Q: What does TASK give for a Si dangling bond (backed by two N and one O) with Al in place of the Si near the interface of SiO2 on Si3N4 (d_int = 0.7 Å (in a-Si3N4, from interface #2)) (remark: one site in one model; includes a wider rearrangement of the stack; the same calculation in HSE06 missed its lab check)?
A: The ε(0/-1) − E_VBM, a-Si3N4 is 3.48 eV.